Within transition-state theory on r²SCAN+rVV10 (no better than guessing on published processes), the initial uptake of tetrakis(dimethylamido)hafnium after the inhibitor (dimethylamino)trimethylsilane (100 Pa; a layer with a one-molecule gap in each cell wherever it stays) on adsorbate-free TiN(100) paired with non-crystalline HfO2 bearing 6.7 OH per square nanometre (10 Pa precursor partial pressure) (remark: this method missed its lab check on sticking probabilities; first steps on ideal surfaces, not a film's selectivity; one patch of a glass that a learned potential made; this approach missed its lab check on selectivity; uptake on HfO2 is rough; uptake on TiN(100) may be too high) is found to have a lg of the uptake rate on TiN(100) relative to that on HfO2, at 150 °C of 0.0 and a lg of the uptake rate on TiN(100) relative to that on HfO2, at 250 °C of 0.0.